| Crystal | Case | Functional | Remark | Result |
|---|---|---|---|---|
| a-HfO₂ surface covered with fluorine at 6.7 atoms/nm² | bis(ethylcyclopentadienyl)ruthenium adsorbed on a full inhibitor layer of aniline (bound by aniline → aniline*; 3.3 per nm²), less one molecule per cell,, cell footprint 1.19 nm², gas pressure set to 10 Pa | transition-state theory on HSE06-D3(BJ)//r²SCAN+rVV10 | not checked against measurements; one patch of a glass that a learned potential made; the slab has a lower form; with estimated vibrations | base-10 logarithm of the equilibrium fractional coverage of the intact adsorbate at 250 °C, without reactions -3.4 |
| bare TiN(100) | reaction RuCpEt(CO)2 → Ru(C5H5)Et(CO)* + CO* (RuCpEt(CO)2 = dicarbonyl(cyclopentadienyl)(ethyl)ruthenium) at a full inhibitor layer of butanethiol (bound by BuSH → C4H9S* + ½ H2; 5.6 per nm²), 1.78 nm² cell | r²SCAN+rVV10 | not checked against measurements; a structure isn't fully relaxed; from a constrained structure, not a true saddle; its electronic state is in doubt; other bonds change too; the reference layer relaxed to a lower form | Ea from the adsorbed state 5.47 eV |
| pristine Cu(111) | tricarbonyl(trimethylenemethane)ruthenium adsorbed on a full inhibitor layer of isopropanol (bound by iPrOH → C3H7O* + ½ H2; 3.4 per nm²), cell footprint 1.48 nm², gas pressure set to 10 Pa | transition-state theory on rev-vdW-DF2//r²SCAN+rVV10 | not checked against measurements; with estimated vibrations | base-10 logarithm of the equilibrium fractional coverage of the intact adsorbate at 250 °C, without reactions -10.4 |
| α-cristobalite SiO₂(101) slab terminated with NH₂ at 4.9 groups/nm² | tricarbonyl(trimethylenemethane)ruthenium adsorbed, 1.63 nm² surface unit cell | HSE06-D3(BJ)//r²SCAN+rVV10 | not checked against measurements; the slab has a lower form; the surface is metastable, as it has a lower form | non-dissociative adsorption energy (negative if bound) -0.61 eV |
| bare W(110) | inhibitor layer of butanethiol (bound by BuSH → C4H9S* + ½ H2), 1.48 nm² cell, 0.7 molecules per nm² | r²SCAN+rVV10 | - | workfunction 4.25 eV |
| ruthenium (0001) with 100% of its fcc hollows filled by adsorbed H | reaction MoOCl4 → MoOCl3* + Cl*, cell footprint 1.01 nm², gas pressure set to 10 Pa | transition-state theory on optB88-vdW//r²SCAN+rVV10 | r2SCAN+rVV10 missed its lab check on sticking probabilities; another reaction may be faster; crowded by its periodic images; the adsorbed molecule is an ion; the product can fall back, so it assumes a further step that takes 1 s; the saddle may be that of another motion | log10(r_net / s⁻¹) per site at 150 °C, competing reactions neglected -10.1; log10(r_net / s⁻¹) per site at 250 °C, competing reactions neglected -10.5; log10(r_net / s⁻¹) per site at 350 °C, competing reactions neglected -10.7; log10(r_net / s⁻¹) per site at 450 °C, competing reactions neglected -10.8 |